Computed values

crystal & symmetry & system & functional & remark & result \\
\hline
the gas-phase dissociative ionization e⁻ + SeH(NMe2) → SeH + NMe2⁺ + 2 e⁻ & - & - & ωB97M-V//ωB97X-D3(BJ) & not checked against measurements; a ground state's spin is unsure; the ion is taken intact, though it has a lower isomer & thermochemical threshold Eth(0 K) 10.79 eV \\
Rh6 cluster on Rh(111) & - & lowest form found, unreacted with the surface & PBEsol & the same calculation in r2SCAN+rVV10 missed its lab check; its magnetic state differs between methods & island binding energy per atom with respect to well-separated adatoms (> 0 if bound) 0.89 eV; adatom detachment energy (one atom, final state an isolated adatom) 1.38 eV; energy per atom relative to the bulk metal 0.83 eV; cluster binding energy per atom with respect to atoms in vacuum (> 0 if bound) 5.84 eV; energy cost of dividing into two surface-bound clusters with 4 and 2 atoms 1.95 eV; energy cost of dividing into two surface-bound clusters with 3 and 3 atoms 1.97 eV \\
amorphous organosilicate dielectric (SiCOH) with a CH2 bridge fraction of 0.25 (model composition Si32C16O48H32) & - & reaction Si-O + HBr → Si-Br + H-O of one molecule with one Si-O bond, at one 1.6 Å bond picked as typical, with the attacked Si bonded to 4 O, and the leaving O to 2 Si at an angle of 158° to the bond, in the product & r2SCAN+rVV10 & the glass is a bond-switching model; the attacked bond doesn't fully break & separation between the Si under attack and the departing O 1.80 Å; Si(attacked)–Br(molecule) distance 2.50 Å; Br(molecule)–H(transferred) distance 3.86 Å; distance d(O–H) between the leaving and transferred atoms 0.98 Å \\
clean Co(0001) & - & C atom (in CH3Ga; bonded to 3 H and Ga) of reacted GaMe3 (split into CH3Ga (on Co) and 2 × CH3 (on Co)), coverage 1.19 per nm² & r2SCAN on r2SCAN+rVV10 geometries & other products may be lower; the hole is probably overscreened in this small cell & final-state Bader charge of C, including the core-hole charge -1.18 e; extra electrons in the adsorbate's Bader volumes with the core hole relative to the ground state (overestimate of charge transfer) 0.89 \\
wurtzite Al0.75Sc0.25N with Ga on 16.7% of the cation sites & - & (0001) film at 0% biaxial strain, one quasi-random Al28Sc12Ga8N48 cell, uniform polarization reversal through the layered hexagonal structure & r2SCAN+rVV10 & - & saddle-point volume per cation site 20.57 Å³; c/a ratio at the transition state 1.413; theoretical E_gap (at the transition state) 2.22 eV \\
single Cu adatom on monolayer MoSe2 & - & - & PBEsol & the same calculation in r2SCAN+rVV10 missed its lab check on metal adatoms & E_ads (vs. isolated atom, negative = bound) -1.628 eV \\
α-cristobalite SiO2(101) with 4.9 single silanols per nm² & - & reaction O-H* + NbCl5 → O-NbCl4* + HCl (first ligand exchange), 1.63 nm² cell & RPBE//r2SCAN+rVV10 & not checked against measurements & ΔE_ads of the pre-reaction complex (negative when bound) 0.25 eV; reaction energy from separated reactants to separated products 0.06 eV; energy of reaction ΔEr at the most favourable site studied (reactants and products both separated) 0.43 eV; energy change on going from infinitely separated reactants to surface-bound products, before any desorb 0.37 eV; energy change on desorption of the product molecule (adsorbed → gas) -0.31 eV \\
low-density non-crystalline InGaZnO4 (mass density 5.24 g/cm³) & - & In atom (bonded to 6 O; 2.88 Å from the defect) at interstitial H (charge -1; as a hydroxyl; nearest metals Ga at 2.4 Å, Zn at 2.8 Å, In at 2.9 Å, Ga at 3.0 Å and Ga at 3.2 Å) & LAK on r2SCAN geometries & such values missed their lab check, which had only other elements; a learned potential made the glass; it may ionize in a larger cell; metals trap two of the electrons, and in HSE06 such forms are almost never as stable as charge +1; includes a lasting rearrangement of the glass & quadrupole coupling constant C_Q of ¹¹⁵In 244 MHz \\
Li + Re system (two neutral atoms in free space) & - & lowest electronic state found, spin-unrestricted & scalar-relativistic r2SCAN & - & ⟨S**2⟩ at r = 1.5 Å 2.54; ⟨S**2⟩ at r = 1.6 Å 6.07; ⟨S**2⟩ at r = 1.8 Å 6.07; ⟨S**2⟩ at r = 2 Å 6.09; ⟨S**2⟩ at r = 2.2 Å 6.14 \\
borophosphosilicate glass with three B and two P to 14 Si (modelled as Si28B6P4O75) & - & reaction B-O + H2O → B-OH + H-O of one molecule with one B-O bond, lowest found in a search over such bonds & r2SCAN+rVV10 & this method missed its lab check on reaction energies; the glass is a bond-switching model & product-state energy with the free molecule plus empty glass as the zero of energy (negative = more stable) -0.92 eV \\
clean Mo(110) & - & reaction Ru(EtCp)(dmpd) → Ru(dmpd)* + EtCp* (Ru(EtCp)(dmpd) = (2,4-dimethylpentadienyl)(ethylcyclopentadienyl)ruthenium), 1.12 nm² cell & r2SCAN+rVV10 & - & Ru-C interatomic distance at the TS geometry (min. of 5 bonds broken in the reaction) 2.24 Å; longest ruthenium–carbon distance in the transition state among the 5 such bonds broken in the reaction 3.85 Å; TS imaginary frequency (lower bound) 32 cm⁻¹ \\
gaseous AlCl2(NiPr2)⁻ & - & doublet, anion of: dichloro(diisopropylamido)aluminium & ωB97X-D3(BJ) & - & shortest distance from the central aluminum atom to a ligand chlorine atom 2.212 Å; maximum Al–Cl distance (central atom to ligand) 2.224 Å; Al–N interatomic distance 1.835 Å; Cl–Al–Cl interatomic angle 107 degrees; θ_min(Cl–Al–N) 108 degrees; ∠(Cl–Al–N)_max 111 degrees \\
wurtzite-type GaN with erbium substituted on 4.17% of the cation sites & - & stress-free, one quasi-random Ga46Er2N48 cell & r2SCAN & not checked against measurements & static dielectric constant perpendicular to c at fixed strain 9.83; εzz (static, z ∥ c) at constant strain 10.95 \\
otherwise H-covered Si(110) & - & band of the antisymmetric Si-H stretch of SiH3 bonded to Ge (2 modes per cell) at the reacting site after the step Si2H6(g) → SiH3* + SiH3* (at two bonded surface atoms (bare Ge and bare Ge)), 1.3 nm² cell & rev-vdW-DF2 & the product may have lower forms & ω_harm (intensity-weighted mean) 2136 cm⁻¹ \\
clean Cu(111) & - & reaction Hf(NMe2)4 → C8H23HfN4* + H* (by C-H scission; Hf(NMe2)4 = tetrakis(dimethylamido)hafnium) at a full inhibitor layer of ethanol (bound by EtOH → C2H5O* + ½ H2; 4.7 per nm²), 1.48 nm² cell, gas at 10 Pa & transition-state theory on rev-vdW-DF2//r2SCAN+rVV10 & not checked against measurements; a product has no bond to the surface, and might desorb; assumes that the H is carried off; no saddle was found; the inhibitors move aside, over an unknown barrier; the products lie above the transition state; with estimated vibrations & log10(r_net / s⁻¹) per site at 150 °C, competing reactions neglected -15.7; log10(r_net / s⁻¹) per site at 250 °C, competing reactions neglected -13.7; log10(r_net / s⁻¹) per site at 350 °C, competing reactions neglected -12.2 \\
SiO2/Si0.75Ge0.25(001) stack with the Si0.75Ge0.25 coherently strained to silicon & - & Si atom (bonded to 1 O at 1.66 Å and 3 Si at 2.36 to 2.42 Å; 4.9 Å from the defect's centre; 0.7 Å into the Si0.75Ge0.25 from the interface) at interstitial H (charge +1; 1.0 Å into the amorphous SiO2 from the interface) in a stack & r2SCAN ΔSCF on HSE06 geometries & atoms' shifts narrowly missed their lab check; one small model of the interface; the alloy is an ordered stand-in; the frozen core made Si's shifts 12% too large in test molecules & Si 2p core-level shift (CLS) from the mean binding energy inside the Si0.75Ge0.25 in the absence of the defect 1.30 eV \\
am-TaB2 & - & without spin, neighbours within 0.45 Å of the summed covalent radii & r2SCAN & a learned potential made the glass & mean B-B distance 1.78 Å; average B-Ta interatomic distance between neighbors 2.45 Å; mean Ta-Ta distance 3.17 Å \\
BuPO3H2 adsorbed on Ru(0001), with a full layer of H in fcc hollows & - & coverage 0.63 per nm², intact & r2SCAN+rVV10 & - & net Bader charge of the adsorbate -0.02 e; Φ(with adsorbate) − Φ(without adsorbate) -0.37 eV \\
substitutional Cu on the W site in freestanding 2H-WSe2 monolayer & - & - & dielectric-dependent range-separated hybrid r2SCAN & such values missed their lab check & charge-state transition level (1−/2−) referenced to the VBM 2.47 eV; charge-state transition level (1−/2−) under the CBM 0.11 eV; (-1/-2) charge transition level relative to the vacuum level -3.30 eV \\
silver (Ag) & Fm-3m & free-standing 3.08 nm thick (100) film, 15 atomic layers & RPBE on rescaled r2SCAN geometries & this method missed its lab check on elements' work functions & work function Φ 4.02 eV \\
amorphous HfO2 with 6.7 OH per nm² & - & reaction O-H* + Hf(NMe2)4 → O-Hf(NMe2)3* + HNMe2 (Hf(NMe2)4 = tetrakis(dimethylamido)hafnium) at a full inhibitor layer of aniline (bound by aniline + OH* → C6H6N* + H2O; 4.2 per nm²), less one molecule per cell,, 1.19 nm² cell, gas at 10 Pa & transition-state theory on optB88-vdW//r2SCAN+rVV10 & not checked against measurements; a surface atom is drawn up, over an unknown barrier; an unconfirmed saddle; one patch of a glass that a learned potential made; with estimated vibrations & Arrhenius activation energy referenced to the adsorbed state at 250 °C 1.05 eV; log10 of the surface reaction rate constant relative to the adsorbed state, k in s⁻¹, T = 250 °C -0.8; base-10 logarithm of the reverse rate coefficient in s⁻¹ at 250 °C 6.3; log10 γ (γ = reaction probability per collision) at 250 °C -9.8 \\
gaseous Zn(iPr)2 & - & name: diisopropylzinc & binary-encounter-Bethe (BEB) theory on Hartree-Fock orbitals with an ωB97M-V threshold & not checked against measurements & 10 eV total electron ionisation (EI) cross-section 0.383 Å²; 12 eV total electron ionisation (EI) cross-section 0.962 Å²; 15 eV total electron ionisation (EI) cross-section 2.67 Å²; 20 eV total electron ionisation (EI) cross-section 6.92 Å²; 30 eV total electron ionisation (EI) cross-section 13.1 Å²; 50 eV total electron ionisation (EI) cross-section 18.2 Å² \\
a-Al2O3 (7.2 OH/nm²) & - & reaction MoCl5 → MoCl4* + Cl* at a full inhibitor layer of HCOOH (bound by HCOOH + OH* → CHO2* + H2O; 4.5 per nm²), less one molecule per cell,, 1.11 nm² cell & rev-vdW-DF2//r2SCAN+rVV10 & not checked against measurements; from a constrained structure, not a true saddle; one patch of a glass that a learned potential made; the slab has a lower form & transition-state energy relative to the separated reactants 0.57 eV; Ea from the adsorbed state 1.87 eV; ΔE‡ shift of the TS level by the inhibitor (inhibited − uninhibited, best site on each) 1.98 eV \\
an adlayer of AlF on Al-terminated Al3Ti(110) & - & 1.4 nm² cell & rev-vdW-DF2 & - & φ (coverage 8.6 nm⁻²) 4.56 eV; mean Bader charge per adsorbate at 8.6 per nm² -0.12 e \\